## rock-salt CoO (Fm-3m)
r2SCAN+U results
calculated band-gap energy: 2.67 eV